compound	space group	case	functional	E_vac (least electronegative species) [eV]	vacancy-induced change in total magnetic moment [μB]
NaGaTe2	I4/mcm	neutral Na vacancy	DFT (r2SCAN)	2.15	0.00
ordered Hf0.5Ti0.5N	#166	neutral missing Hf atom	DFT (r2SCAN)	1.92	0.00